Ta5Ge3 (P63/mcm): theory against experiment

Lattice constant a: calculated: GGA-PBEsol 7.571 Å | measured: 7.6 Å (D8_8); 7.581 Å (D8_8)
Lattice constant c: calculated: GGA-PBEsol 5.278 Å | measured: 5.24 Å (D8_8); 5.23 Å (D8_8)